First-principles data

Ba<sub>4</sub>Ni<sub>4</sub>SiGe<sub>7</sub> (space group Cm)
functional: r2SCAN
remark: doubtful: the reference from which the result counts may be unsound
energy of mixing from BaNiGe2 and BaNiSi2 in the Cmcm structure: 5.443 meV/atom